First-principles data

compound	symmetry	case	theory	remark	result
Li2Bi2O2SSe	P4mm	-	r2SCAN+D3(BJ)	-	mean electron mass 0.28 m_e
Sr2OTe	P4/nmm	-	MS-B86bl	-	energy of formation -2.2 eV/atom
MoGeSi	C2/m	-	SevenNet-l3i5 (machine-learned potential)	without LO-TO splitting	top optical phonon 379 cm-1
WMoRh2	Pmmm	-	rev-vdW-DF2	-	density of states within about 0.2 eV of the Fermi level 0.525 states/eV per atom
Zn4S3Se	P3m1	-	PET-MAD-S 1.6 (machine-learned potential)	-	mean lattice thermal conductivity at 300 K 19.70 W/(m K); lattice thermal conductivity across the c axis at 300 K 20.91 W/(m K); lattice thermal conductivity along the c axis at 300 K 17.27 W/(m K); mean lattice thermal conductivity at 300 K with a single isotope of each element 20.79 W/(m K)
Zn2Cu3Ge	R-3m	lattice fixed to that of Mg2Cu3Ge	LDA	-	density of states within about 0.2 eV of the Fermi level 0.284 states/eV per atom
Ca2HfTaSb4	P2/m	-	rVV10	-	density of states within about 0.2 eV of the Fermi level 0.522 states/eV per atom
Y2SbTe	C2/m	-	HSE06	-	computed band gap 0.0 eV
Ta2SiP3	P-4m2	-	LDA	-	density of states within about 0.2 eV of the Fermi level 0.260 states/eV per atom
TaFe2In	Fm-3m	-	PBEsol+DMFT	-	largest lasting moment of a d shell in the paramagnet 0.207 μB; largest instantaneous moment of a d shell 1.726 μB; mass enhancement of the quasiparticles 1.596
Cu2Ag2Al	I4/mmm	-	PBEsol	-	volume 14 Å³/atom
AgSeO3	P21/m	-	HSE06	-	volume 13 Å³/atom
AuGeAs2	C2/m	+2% isotropic strain within the (100) plane	LDA	-	computed band gap 0.0 eV
Mg3Y3RhSi2	P-62m	-	SCAN	doubtful: it includes the strain energy of another functional's geometry	energy of formation -0.7 eV/atom
Al3PAsSb	C222_1	at p = 4.5 GPa	r2SCAN	-	lowest optical phonon at the zone centre (negative if imaginary) 75.87 cm⁻¹; mean lattice thermal conductivity at 300 K 35.16 W/(m K); mean lattice thermal conductivity at 300 K with a single isotope of each element 35.67 W/(m K)
In3GaAl2Sb6	Pmm2	-	HISS	-	computed smallest direct gap 1.298 eV; hole mass (harmonic mean over directions) 0.139 m_e
L12 Pt3Ni	Pm-3m	+6.75% shear strain between [110] and [001]	PBEsol	without LO-TO splitting	top optical phonon 226 cm-1
ZrZnCu	P-6m2	lattice fixed to that of ZrAuCu	MS-PBEl	-	density of states within about 0.2 eV of the Fermi level 0.647 states/eV per atom; mean Fermi velocity 4.323 10⁵ m/s
MoW3O12	Cm	-	HSE06	-	volume 14 Å³/atom
Sr2Y2NaAgSe6	Amm2	-	r2SCAN+SOC	doubtful: it includes the strain energy of another functional's geometry	energy of formation -1.8 eV/atom
CaRhCoP2	I-4m2	-	PBEsol+SOC	-	net moment 0.2 μB/atom
VMo3	Fm-3m	-	PBEsol+SOC	-	density of states within about 0.2 eV of the Fermi level 0.532 states/eV per atom; mean Fermi velocity 6.262 10⁵ m/s
B4CO4	I-4	-	HISS	-	volume 7 Å³/atom
CdZn3Se2Te2	Pm	-1.2% isotropic strain within the (010) plane	PBEsol	-	volume 26 Å³/atom